Task: estimate the MACE-MPA-0 (machine-learned potential) result for In2GaAl3N6 (indium gallium aluminum nitride) (space group Cm).
Answer: ΔHf -0.75 eV atom⁻¹

Task: estimate the MACE-MPA-0 (machine-learned potential) result for Ge1 O8 Si1 Sn2 (space group P2/m).
Answer: ΔHf -1.96 eV atom⁻¹

Task: estimate the PET-OMat-S (machine-learned potential) result for C1 Cr1 N3 Ti3 (space group Cm).
Answer: ΔHf -1.25 eV atom⁻¹

Q: What does SevenNet-l3i5 (machine-learned potential) give for Si3GeSn2 (space group P3m1)?
A: The ΔHf is 0.13 eV atom⁻¹.

Q: What does rev-vdW-DF2 give for an atomically thin sheet of orthorhombic silicon phosphide (1L)?
A: The ΔHf is -0.08 eV atom⁻¹.

Task: estimate the rev-vdW-DF2 result for ZrNbMo4S12 (zirconium niobium molybdenum sulfide) (space group Cm) (remark: doubtful: it includes the strain energy of another functional's geometry).
Answer: ΔHf -1.10 eV atom⁻¹

Q: What does GGA-PBE give for PdPb2Sn2 intermetallic (space group P2/c)?
A: The ΔHf is -0.17 eV atom⁻¹.

Task: estimate the GGA-PBEsol result for TiGeCSi (space group P3m1).
Answer: ΔHf -0.01 eV atom⁻¹